DFT results

Formula & Symmetry & Case & Method & Result \\
\hline
Ag$_{3}$AuInLa & R3m & - & MACE-MPA-0 (machine-learned potential) & formation energy -0.34 eV/atom \\
chromium monogermanide (CrGe) & P2$_{1}$3 & +1.5% biaxial strain in the (001) plane & PBEsol & net magnetic moment 0.41 μB/atom \\
Al$_{6}$Ga$_{3}$HfZr$_{2}$ & Fmmm & - & MACE-MPA-0 (machine-learned potential) & bulk modulus 101 GPa \\
Ga$_{3}$Mn$_{2}$Ru & P4/mmm & - & PBEsol+DMFT & largest lasting moment of a d shell in the paramagnet 3.045 μB; largest instantaneous moment of a d shell 3.310 μB \\